Formula & Space group & Theory & Result \\
\hline
InAsSe$_{3}$ & No. 36 & r2SCAN+rVV10 & zz component of the In electric-field-gradient tensor in its principal axis system 3.90 ×10²¹ V/m²; quadrupole asymmetry parameter for indium 0.11; abs(C$_{Q}$) for In 72.7 MHz; highest nuclear quadrupole resonance frequency of indium 12.1 MHz; zz component of the As electric-field-gradient tensor in its principal axis system -5.11 ×10²¹ V/m²; quadrupole asymmetry parameter for arsenic 0.57 \\
ZnAlCrS$_{4}$ & No. 74 & DFT (r2SCAN) & zz component of the Zn electric-field-gradient tensor in its principal axis system 0.31 ×10²¹ V/m²; quadrupole asymmetry parameter for zinc 0.90; abs(C$_{Q}$) for Zn 0.909 MHz; highest nuclear quadrupole resonance frequency of zinc 0.244 MHz; zz component of the Al electric-field-gradient tensor in its principal axis system -0.171 ×10²¹ V/m²; quadrupole asymmetry parameter for aluminum 0.04 \\
BaPd$_{2}$F$_{6}$ & No. 139 & DFT (r2SCAN) & zz component of the Ba electric-field-gradient tensor in its principal axis system 4.31 ×10²¹ V/m²; quadrupole asymmetry parameter for barium 0.11; abs(C$_{Q}$) for Ba 24.6 MHz; highest nuclear quadrupole resonance frequency of barium 12.3 MHz \\
NaTlCa2Cl8 & P2/m & r2SCAN+rVV10 & zz component of the Ca electric-field-gradient tensor in its principal axis system -1.15 ×10²¹ V/m²; quadrupole asymmetry parameter for calcium 0.98; abs(C$_{Q}$) for Ca 1.14 MHz; highest nuclear quadrupole resonance frequency of calcium 0.218 MHz \\
La$_{3}$Mo$_{2}$N$_{6}$ & No. 139 & DFT (r2SCAN) & zz component of the Mo electric-field-gradient tensor in its principal axis system 14.2 ×10²¹ V/m²; quadrupole asymmetry parameter for molybdenum 0.00; abs(C$_{Q}$) for Mo 7.55 MHz; highest nuclear quadrupole resonance frequency of molybdenum 2.27 MHz \\
Y$_{3}$Fe$_{6}$Al$_{2}$ & No. 229 & DFT (r2SCAN) & zz component of the Y electric-field-gradient tensor in its principal axis system 6.31 ×10²¹ V/m²; quadrupole asymmetry parameter for yttrium 0.00; zz component of the Fe electric-field-gradient tensor in its principal axis system -4.81 ×10²¹ V/m²; quadrupole asymmetry parameter for iron 0.07; zz component of the Al electric-field-gradient tensor in its principal axis system 1.33 ×10²¹ V/m²; quadrupole asymmetry parameter for aluminum 0.00 \\
UAl$_{3}$ (uranium trialuminide) & No. 221 & DFT (r2SCAN) & zz component of the U electric-field-gradient tensor in its principal axis system 0.00 ×10²¹ V/m²; zz component of the Al electric-field-gradient tensor in its principal axis system 2.74 ×10²¹ V/m²; quadrupole asymmetry parameter for aluminum 0.00; abs(C$_{Q}$) for Al 9.72 MHz; highest nuclear quadrupole resonance frequency of aluminum 2.92 MHz \\
Sc$_{5}$Ga$_{2}$Sn & No. 140 & DFT (r2SCAN) & zz component of the Ga electric-field-gradient tensor in its principal axis system 4.88 ×10²¹ V/m²; quadrupole asymmetry parameter for gallium 0.68; abs(C$_{Q}$) for Ga 20.2 MHz; highest nuclear quadrupole resonance frequency of gallium 10.9 MHz; zz component of the Sn electric-field-gradient tensor in its principal axis system 1.93 ×10²¹ V/m²; quadrupole asymmetry parameter for tin 0.00 \\
LaRhGa$_{2}$Al$_{4}$ & No. 123 & DFT (r2SCAN) & zz component of the La electric-field-gradient tensor in its principal axis system 8.50 ×10²¹ V/m²; quadrupole asymmetry parameter for lanthanum 0.00; abs(C$_{Q}$) for La 42.4 MHz; highest nuclear quadrupole resonance frequency of lanthanum 9.08 MHz; zz component of the Rh electric-field-gradient tensor in its principal axis system 1.15 ×10²¹ V/m²; quadrupole asymmetry parameter for rhodium 0.00 \\
EuAg2InS4 & I-42m & DFT (r2SCAN) & zz component of the Ag electric-field-gradient tensor in its principal axis system 14.0 ×10²¹ V/m²; quadrupole asymmetry parameter for silver 0.00; zz component of the Eu electric-field-gradient tensor in its principal axis system -9.18 ×10²¹ V/m²; quadrupole asymmetry parameter for europium 0.00; abs(C$_{Q}$) for Eu 200 MHz; highest nuclear quadrupole resonance frequency of europium 60.1 MHz \\
LiCl$_{3}$ & No. 11 & r2SCAN+rVV10 & zz component of the Li electric-field-gradient tensor in its principal axis system 0.061 ×10²¹ V/m²; quadrupole asymmetry parameter for lithium 0.69; abs(C$_{Q}$) for Li 0.059 MHz; highest nuclear quadrupole resonance frequency of lithium 0.032 MHz \\
RaV$_{2}$(P$_{2}$O$_{7}$)$_{2}$ & No. 2 & r2SCAN+U & zz component of the Ra electric-field-gradient tensor in its principal axis system 32.7 ×10²¹ V/m²; quadrupole asymmetry parameter for radium 0.65; zz component of the V electric-field-gradient tensor in its principal axis system -8.33 ×10²¹ V/m²; quadrupole asymmetry parameter for vanadium 0.21; abs(C$_{Q}$) for V 10.5 MHz; highest nuclear quadrupole resonance frequency of vanadium 2.23 MHz \\